{"formula": "hexagonal Sc3NiGa3Ge2", "sg": "P-62m", "xc": "GGA-PBEsol", "calculated energy band gap [eV]": 0.0}
{"formula": "tetragonal ordered Hg0.5Cd0.5Se0.5Te0.5", "sg": "P-4m2", "case": "Pmm2 configuration, 33% heteroatomic pairs", "xc": "HSE", "remark": "doubtful: it includes the strain energy of another functional's geometry", "energy per atom referenced to the P-4m2 atomic arrangement [meV atom⁻¹]": 0.005}
{"formula": "WTi3Se8", "sg": "P-6m2", "xc": "r2SCAN+D3(BJ)", "mass per unit volume [g cm⁻³]": 6.104, "⟨dNN⟩ [Å]": 2.554, "lattice parameter a [Å]": 3.428, "cell parameter along the c axis [Å]": 25.64, "average of the 6 shortest interatomic distances from the Ti site [Å]": 2.553}
{"formula": "triclinic ordered Si0.5Ge1.5N2O", "sg": "P1", "xc": "r²SCAN", "remark": "doubtful: two programs disagree under PBEsol", "formation energy from the elements [eV/atom]": -1.0}
{"formula": "rhombohedral Gd2Rh3Al", "sg": "R-3m", "case": "at 5 gigapascals", "xc": "GGA-PBEsol", "calculated energy band gap [eV]": 0.0}
{"formula": "triclinic ordered AgCd0.5Zn1.5GaS4", "sg": "P1", "case": "-1.5% axial strain in the [010] direction", "xc": "r²SCAN", "effective mass of electrons [mₑ]": 0.19}
{"formula": "triclinic C2H7N3O2", "sg": "P-1", "xc": "r2SCAN+D3(BJ)", "formation energy from the elements [eV/atom]": -0.2}
{"formula": "Ti3HfCN3", "sg": "P4/mmm", "xc": "PET-OMat-S (machine-learned potential)", "volume per atom [Å³/atom]": 10}
{"formula": "trigonal NbPt4S4Se6", "sg": "P3m1", "xc": "GFN1-xTB (tight binding)", "near-Fermi-level density of states (DOS, window half-width ≈ 0.4 eV) [states/eV per atom]": 0.448}
{"formula": "tetragonal HfTiRu3", "sg": "P4mm", "xc": "SCAN+rVV10", "calculated energy band gap [eV]": 0.0}
{"formula": "rhombohedral Au2Ag3", "sg": "R-3m", "xc": "SevenNet-l3i5 (machine-learned potential)", "volume per atom [Å³/atom]": 18}
{"formula": "hexagonal Co3Si", "sg": "P63/mmc", "xc": "r2SCAN+rVV10", "near-Fermi-level density of states (DOS, window half-width ≈ 0.2 eV) [states/eV per atom]": 0.896}
{"formula": "rhombohedral In3VO7", "sg": "R3m", "case": "+1% (0001) biaxial strain", "xc": "GGA-PBEsol", "elastic strain energy [meV atom⁻¹]": 0.565, "average in-plane normal stress (+ tensile, − compressive) [GPa]": 0.735}
{"formula": "monoclinic ZrTaNbWS8", "sg": "Cm", "xc": "rev-vdW-DF2", "formation energy from the elements [eV/atom]": -1.2}
{"formula": "CsKTi2O12I2", "sg": "C2", "case": "+1.6% biaxial strain in the (001) plane", "xc": "GGA-PBEsol", "volume per atom [Å³/atom]": 17}
{"formula": "MnPd3Zn4", "sg": "P4/mmm", "case": "+1% biaxial strain in the (001) plane", "xc": "PBEsol+DMFT", "largest long-lived d-shell local moment in the paramagnetic state [Bohr magnetons]": 3.010, "maximum short-time (τ = 0) d-shell moment [Bohr magnetons]": 3.230}
{"formula": "ordered PtS0.5Se1.5", "case": "isolated sheet, cell parameters taken from Ge2SSe3", "xc": "GGA-PBEsol", "remark": "doubtful", "E_vac − E_CBM [eV]": 4.5}
{"formula": "TaNb4Ru5", "sg": "P2/m", "xc": "r²SCAN", "formation energy from the elements [eV/atom]": -0.3}
{"formula": "B2 cobalt monosilicide", "xc": "rSCAN", "net spin moment [μB/atom]": 0.5}
{"formula": "rhombohedral Cd6ZnTe7", "sg": "R3m", "xc": "MACE-MPA-0 (machine-learned potential)", "Hill shear modulus [GPa]": 12.35, "E_VRH [GPa]": 33.09, "elastic stiffness constant C11 [GPa]": 54.28, "elastic stiffness constant C12 [GPa]": 25.69, "elastic stiffness constant C13 [GPa]": 22.00, "elastic stiffness constant C33 [GPa]": 61.83}
{"formula": "tetragonal MgScBi", "sg": "P4/nmm", "xc": "vdW-DF2", "formation energy from the elements [eV/atom]": -0.3}
{"formula": "hexagonal BaHSeBr", "sg": "P63mc", "xc": "AM05", "remark": "doubtful", "effective mass of electrons [mₑ]": 0.72}
{"formula": "tetragonal PbMoF6", "sg": "I4/m", "xc": "LAK", "net spin moment [μB/atom]": 0.2}
{"formula": "trigonal Ca3Al3Ge2NbO14", "sg": "P321", "case": "cell parameters taken from Ca3Al3Si2NbO14", "xc": "r²SCAN", "bulk elastic modulus [GPa]": 125}